{"compound": "Si", "system": "substitutional Cu, charge 0, spin 1/2, about Cs symmetry, nucleus: Si with 3 Si at 2.32 to 2.39 Å and 1 Cu at 2.33 Å, 3.67 Å from the atom with the most spin", "method": "HSE06", "remark": "not the lowest state that a search found; not HSE06's ground state; may be spin-contaminated; sensitive to the k-mesh", "spin density integrated over the atom's Voronoi cell [electrons]": -0.141, "site-projected net spin of s character (PAW sphere) [electrons]": -0.012, "p-orbital spin population in the atom's PAW sphere [electrons]": -0.064, "d-projected spin magnetization within the atom's PAW sphere [electrons]": 0.004}